[PBEsol on r2SCAN geometries] α-quartz SiO2(0001) with 9.7 geminal silanols per nm², then modified (added HCl: 4.2 per nm²), recoil ejection of Cl from the surface, kick along the outward normal to the Cl atom, which has no covalent bonds to the surface and lies 1.03 Å below the highest atom, 1.44 nm² cell at 0 K (remark: not checked against measurements; it's an ion on the surface but leaves neutral, so this includes moving an electron): frozen-atom removal energy (to take neutral Cl far away with every atom frozen) = 5.85 eV
[r2SCAN+rVV10 on r2SCAN geometries] initially adsorbate-free TiN(100) slab with H added at an areal density of 22.4 nm⁻², recoil ejection of NH3 from the surface, whole NH3 group kicked along the outward surface normal, 1 N–Ti bond to the surface, group's N atom 0.64 Å below the topmost atom, 0.71 nm² cell, 0 K (remark: not checked against measurements): frozen-atom removal energy (to take neutral NH3 far away with every atom frozen) = 1.32 eV
[PBEsol on r2SCAN geometries] initially bare W(110), then modified (added H: 14.2 per nm²), recoil ejection of H from the surface, kick along the outward normal to the H atom, which has 3 H-W bonds to the surface and is outermost, 0.85 nm² cell at 0 K (remark: the same calculation in r2SCAN missed its lab check on differences between elements' cohesive energies): frozen-atom removal energy (to take neutral H far away with every atom frozen) = 3.24 eV
[HSE06 on r2SCAN geometries] fluorinated bixbyite In2O3(111), with 10.1 F per nm², recoil ejection of InF from the surface, InF with its bridging ligands kicked collectively along the outward normal, 2 In–O + 3 In–F + 1 F–In bonds to the surface, In depth 1.32 Å below the top atom, cell area 1.78 nm², 0 K (remark: not checked against measurements): frozen-atom removal energy (to take neutral InF far away with every atom frozen) = 9.65 eV
[RPBE on r2SCAN geometries] a-HfO2 with 6.7 OH per nm², modified by swapping OH for F at 6.7 per nm², recoil ejection of HfF from the surface, HfF with its bridging ligands kicked collectively along the outward normal, 4 Hf–O + 2 Hf–F + 1 F–Hf bonds to the surface, Hf depth 3.49 Å below the top atom, cell area 1.19 nm², 0 K (remark: not checked against measurements; a learned potential made the glass): frozen-atom removal energy (to take neutral HfF far away with every atom frozen) = 18.91 eV
[PBEsol on r2SCAN geometries] monolayer of MoS2, then modified (S replaced by Cl: 1.4 per nm²), recoil ejection of MoCl from the surface, kick along the outward normal to the group MoCl as a whole with ligands that it shared with its neighbours, which has 5 Mo-S and 2 Cl-Mo bonds to the surface and whose Mo lies 1.77 Å below the highest atom, 1.40 nm² cell at 0 K (remark: not checked against measurements): frozen-atom removal energy (to take neutral MoCl far away with every atom frozen) = 12.44 eV
[HSE06 on r2SCAN geometries] 2×1 reconstructed Si0.5Ge0.5(100) surface, each dimer atom bearing one H, with Cl substituted for H at a density of 4.9 per square nanometre, recoil ejection of Cl from the surface, primary knock-on atom Cl in the topmost position, 1 Cl–Ge bond to the slab, directed along the normal toward vacuum, 1.22 nm² cell, 0 K (remark: not checked against measurements): frozen-atom removal energy (to take neutral Cl far away with every atom frozen) = 3.56 eV
[RPBE on r2SCAN geometries] (1-102)-oriented fluorinated α-Al2O3 with 8.2 terminal F per nm² and 8.2 bridging F per nm², recoil ejection of AlF3 from the surface, AlF3 kicked as a unit along the outward surface normal, shared ligands included, bound by 3 Al-O and 4 F-Al bonds, Al 1.57 Å below the topmost atom, 1.22 nm² supercell, T = 0 K (remark: not checked against measurements): frozen-atom removal energy (to take neutral AlF3 far away with every atom frozen) = 8.68 eV
[RPBE on r2SCAN geometries] initially bare wurtzite ZnO(10-10), then modified (O replaced by 2 Cl: 4.5 per nm²), recoil ejection of ZnCl from the surface, kick along the outward normal to the group ZnCl as a whole with ligands that it shared with its neighbours, which has 1 Zn-O, 2 Zn-Cl and 1 Cl-Zn bonds to the surface and whose Zn lies 1.23 Å below the highest atom, 1.34 nm² cell at 0 K (remark: not checked against measurements): frozen-atom removal energy (to take neutral ZnCl far away with every atom frozen) = 4.75 eV
[r2SCAN meta-GGA] InP(100)-(2×2), ending in P dimers with one H each, recoil ejection of H from the surface, primary knock-on atom H in the topmost position, 1 H–P bond to the slab, directed along the normal toward vacuum, 1.39 nm² cell, 0 K (remark: not checked against measurements): frozen-atom removal energy (to take neutral H far away with every atom frozen) = 3.36 eV
[r2SCAN+rVV10 on r2SCAN geometries] ruthenium (0001) (clean starting surface, added chlorine coverage 1.3 nm⁻²), recoil ejection of RuCl from the surface, kick along the outward normal to the group fragment of 1 Ru and 1 Cl as a whole with ligands that it shared with its neighbours, which has 9 Ru-Ru and 2 Cl-Ru bonds to the surface and whose Ru lies 1.95 Å below the highest atom, 0.76 nm² cell at 0 K (remark: the same calculation in r2SCAN missed its lab check on differences between elements' cohesive energies): frozen-atom removal energy (to take neutral fragment of 1 Ru and 1 Cl far away with every atom frozen) = 9.21 eV
[r2SCAN meta-GGA] AlN (10-10) bearing one NH2 on every topmost Al atom and one H on every topmost N atom, recoil ejection of H from the surface, primary knock-on atom H in the topmost position, 1 H–N bond to the slab, directed along the normal toward vacuum, 0.93 nm² cell, 0 K (remark: not checked against measurements): frozen-atom removal energy (to take neutral H far away with every atom frozen) = 4.99 eV
[r2SCAN meta-GGA] bare InAs(110) surface, recoil ejection of In from the surface, primary knock-on atom In, 0.72 Å deeper than the outermost atom, 3 In–As bonds to the slab, directed along the normal toward vacuum, 1.57 nm² cell, 0 K (remark: not checked against measurements): frozen-atom removal energy (to take neutral In far away with every atom frozen) = 5.50 eV
[HSE06 on r2SCAN geometries] initially clean asymmetric-dimer Si(100)-p(2×2) with HBr added to a coverage of 3.4 × 10¹⁴ cm⁻², recoil ejection of H from the surface, PKA: H with 1 H–Si bond to the surface, depth from topmost atom: 0.62 Å, direction: outward normal, cell: 1.18 nm², temperature: 0 K (remark: the same calculation in r2SCAN missed its lab check on differences between elements' cohesive energies): frozen-atom removal energy (to take neutral H far away with every atom frozen) = 3.50 eV
[RPBE on r2SCAN geometries] molybdenum (100) (clean starting surface, added sulfur coverage 10.1 nm⁻²), recoil ejection of S from the surface, outward normal impulse on an outermost sulfur atom bound to the surface via 4 molybdenum neighbors, 0.79 nm² simulation cell at 0 K (remark: the same calculation in r2SCAN missed its lab check on differences between elements' cohesive energies): frozen-atom removal energy (to take neutral S far away with every atom frozen) = 4.89 eV
[r2SCAN+rVV10 on r2SCAN geometries] bare GaAs(110) surface, recoil ejection of Ga from the surface, recoil of an Ga lying 0.66 Å below the topmost atom (3 Ga-As bonds to the surface) at 25° to the outward normal, random open azimuth, 1.35 nm² supercell at 0 K (remark: not checked against measurements): frozen-atom removal energy (to take neutral Ga far away with every atom frozen) = 5.96 eV
[r2SCAN meta-GGA] aluminum (111) (clean starting surface, added fluorine coverage 29.0 nm⁻²), recoil ejection of F from the surface, outward normal impulse on an outermost fluorine atom bound to the surface via 2 aluminum neighbors, 0.83 nm² simulation cell at 0 K (remark: this method missed its lab check on differences between elements' cohesive energies): frozen-atom removal energy (to take neutral F far away with every atom frozen) = 7.96 eV
[r2SCAN meta-GGA] copper (110) (clean starting surface, added hydrogen coverage 1.4 nm⁻²), recoil ejection of CuH from the surface, kick along the outward normal to the group CuH as a whole with ligands that it shared with its neighbours, which has 7 Cu-Cu and 2 H-Cu bonds to the surface and whose Cu lies 0.51 Å below the highest atom, 0.72 nm² cell at 0 K (remark: this method missed its lab check on differences between elements' cohesive energies): frozen-atom removal energy (to take neutral CuH far away with every atom frozen) = 4.29 eV
[HSE06 on r2SCAN geometries] clean m-ZrO2(-111), recoil ejection of Zr from the surface, primary knock-on atom Zr, 0.90 Å deeper than the outermost atom, 6 Zr–O bonds to the slab, directed along the normal toward vacuum, 1.33 nm² cell, 0 K (remark: not checked against measurements; the free atom's calculated spin isn't the real one's): frozen-atom removal energy (to take neutral Zr far away with every atom frozen) = 23.94 eV
[r2SCAN meta-GGA] β-Si3N4(0001) with 6.0 NH2 and 6.0 NH per nm², recoil ejection of N from the surface, kick along the outward normal to the N atom, which has 3 N-Si bonds to the surface and lies 2.10 Å below the highest atom, 1.50 nm² cell at 0 K (remark: not checked against measurements): frozen-atom removal energy (to take neutral N far away with every atom frozen) = 11.58 eV
[r2SCAN+rVV10 on r2SCAN geometries] bare Pt(111), recoil ejection of Pt from the surface, kick 25° from the outward normal at a random open azimuth to the Pt atom, which has 9 Pt-Pt bonds to the surface and is outermost, 0.80 nm² cell at 0 K (remark: the same calculation in r2SCAN missed its lab check on differences between elements' cohesive energies; r2SCAN probably overstates the slab's magnetism): frozen-atom removal energy (to take neutral Pt far away with every atom frozen) = 7.49 eV
[r2SCAN meta-GGA] H/Ge(100)-(2×1) (two H per dimer, one on each atom), recoil ejection of GeH from the surface, whole GeH group kicked along the outward surface normal, 3 Ge–Ge bonds to the surface, group's Ge atom 1.45 Å below the topmost atom, 1.28 nm² cell, 0 K (remark: this method missed its lab check on differences between elements' cohesive energies): frozen-atom removal energy (to take neutral GeH far away with every atom frozen) = 5.84 eV
[RPBE on r2SCAN geometries] bare In0.5Ga0.5As(110) surface, recoil ejection of In from the surface, recoil of an In lying 0.71 Å below the topmost atom (3 In-As bonds to the surface) at 50° to the outward normal, random open azimuth, 1.46 nm² supercell at 0 K (remark: not checked against measurements): frozen-atom removal energy (to take neutral In far away with every atom frozen) = 4.43 eV
[r2SCAN+rVV10 on r2SCAN geometries] bare tetragonal SrTiO3(001), SrO-ended, recoil ejection of Sr from the surface, primary knock-on atom Sr, 0.19 Å deeper than the outermost atom, 8 Sr–O bonds to the slab, directed along the normal toward vacuum, 1.21 nm² cell, 0 K (remark: not checked against measurements): frozen-atom removal energy (to take neutral Sr far away with every atom frozen) = 11.33 eV